DFT-r2SCAN run on PtYAsO (P4/nmm, #129) finished: number of 4p electrons per arsenic atom in filled states = 3.5, band center ε_4p − EF of occupied As states = -4.65 eV, number of 2p electrons per oxygen atom in filled states = 4.9, band center ε_2p − EF of occupied O states = -4.82 eV
DFT-r2SCAN run on NiSiAsP2 (Cm) finished: absorptive part ε2 of the interband dielectric function averaged from 800 to 2500 nm = 15
DFT-HSE06 run on Al6La4O15 (C2/c, #15) finished: theoretical min. direct gap = 6.15 eV, bandgap calculated with spin–orbit coupling (SOC) = 6.13 eV
DFT-r2SCAN run on Gd2FeCo2 (Immm) finished: unscreened intraband plasma energy = 3.60 eV, minimum unscreened plasma energy over polarizations = 2.93 eV, lowest plasmon frequency = 8.11 eV, plasmonic figure of merit −ε′/ε″ at 633 nm = 0.06, αs (opaque sample) = 43 %, visible transmittance T_vis at a film thickness of 10 nm = 26 %
DFT-r2SCAN run on AuTi2B2 (Cmmm, #65) finished: ρλ along the worst axis = 16.7 ×10⁻¹⁶ Ω m²
r2SCAN shifted to the HSE06 gap run on Ca2LiIO6 (P21/c, #14) finished: direct absorption edge (α = 1 μm⁻¹) = 5.35 eV, theoretical onset energy in excess of the band gap Eg = 0.32 eV, direct absorption edge (α = 10 μm⁻¹) = 5.76 eV, direct contribution to the absorption coefficient at 589 nm = 0.00 per μm, maximum theoretical PV efficiency for a 0.5-micrometer-thick absorber (direct absorption only) = 0.0 %
r2SCAN+U run on Rb2NaCoF6 (Immm) finished: shear modulus G = 22.6 GPa, elastic modulus = 58.8 GPa, ν = 0.30, D_calc = 4.11 g/cc, inverse volume compressibility = 48.5 GPa, elastic anisotropy index Aᵁ = 0.90
DFT-r2SCAN run on RhMnZr2 (Fm-3m, #225) finished: volume per atom = 17.9 Å³/atom